{"formula": "ZnInGaO4", "sg": "R3m, no. 160", "case": "vacancy on the O sublattice, ordered structure, O site coordinated by 1 Ga and 3 Zn, neutral charge state, defect concentration 1×10²⁰ cm⁻³", "xc": "PBEsol (partly with r2SCAN force constants) + T-matrix and Boltzmann transport", "remark": "the same calculation in r2SCAN missed its lab check; the real, disordered material conducts heat much less well; a lower structure may have been missed; this charge state may not be the stable one", "mean phonon relaxation rate due to defect scattering at 0.5 THz [ns⁻¹]": 0.067, "mean phonon relaxation rate due to defect scattering at 1 THz [ns⁻¹]": 1.3, "mean phonon relaxation rate due to defect scattering at 1.5 THz [ns⁻¹]": 12, "mean phonon relaxation rate due to defect scattering at 2 THz [ns⁻¹]": 87, "mean phonon relaxation rate due to defect scattering at 3 THz [ns⁻¹]": 85, "mean phonon relaxation rate due to defect scattering at 4 THz [ns⁻¹]": 73}
{"formula": "gaseous Ta(NtBu)(NH2)", "case": "name: amido(tert-butylimido)tantalum", "xc": "ωB97M-V//ωB97X-D3(BJ)", "spin degeneracy of the electronic ground state": 1}
{"formula": "amorphous indium gallium zinc oxide with an atomic ratio of In:Ga:Zn = 2:1:1", "case": "O atom (bonded to 2 In and 1 Ga; 3.74 Å from the defect) at interstitial H (charge -1; as H on metal; nearest metals Ga at 1.9 Å, In at 2.0 Å, Zn at 2.5 Å, In at 3.0 Å and In at 3.1 Å)", "xc": "LAK on r2SCAN geometries", "remark": "such values missed their lab check; a learned potential made the glass; usually not the lowest form at this charge", "¹⁷O C_Q [MHz]": 3.89}
{"formula": "RuTi", "sg": "Pm-3m", "case": "Cu migration by the vacancy mechanism, on Ru's site, paired with a vacancy of Ru, rich limits set by the pure elements or spontaneous vacancies, ignoring other compounds", "xc": "optB86b-vdW on r2SCAN geometries", "remark": "the same calculation in r2SCAN missed its lab check; an upper bound; diffusion in real samples may be far faster", "Q with thermal equilibrium vacancies (Ru-rich limit) [eV]": 6.50, "Q with thermal equilibrium vacancies (Ti-rich limit) [eV]": 4.97}